Computed values

With r2SCAN+rVV10, we obtain for a gain peak (mostly the antisymmetric C-H stretch of CH3 bonded to N) in the infrared difference spectrum (after less before, reacting groups only, field normal to the surface, 20 cm-1 line width) of the step O-SiMe3* + Sn(NMe2)4 → O-Sn(NMe2)3* + SiMe3(NMe2) (earlier: SiMe3(NMe2) binds at O-H and loses NMe2 as HNMe2) on alpha-cristobalite SiO2 (101) surface carrying 4.9 × 10¹⁴ single silanols/cm² (1.6 nm² cell) (remark: not checked against measurements; the product may have lower forms) an infrared intensity gained (per cell, as that of one line of the same height) of 17 km/mol.

Calculations on a gain peak (mostly the symmetric Si-H stretch of SiH2 bonded to Cl and Si) in the infrared difference spectrum (after less before, reacting groups only, field normal to the surface, 20 cm-1 line width) of the step SiH2Cl2(g) → SiH2Cl* + Cl* (at the two atoms of one dimer (bare Si and bare Si)) on (2×1) Si(001) with H termination everywhere else (2.4 nm² cell) with r2SCAN+rVV10 (remark: not checked against measurements; the product may have lower forms) yield an infrared intensity gained (per cell, as that of one line of the same height) of 5.7 km/mol.